Computed values

cubic RbCs$_2$AsF$_6$ in Fm$\bar{3}$m, +0.8% uniaxial strain along [110] | DD-RSH-CAM | computed band gap: 8.4 eV
tetragonal As$_2$O$_2$Se in I4/mmm | MS2 | volume: 14 Å³/atom
rhombohedral Cu$_3$Ir$_4$ in R3, at 5 GPa | DFT (PBEsol) | lowest optical phonon at the zone centre (negative if imaginary): 105.2 cm⁻¹
γ-InSe in R3m | rev-vdW-DF2 | volume: 30 Å³/atom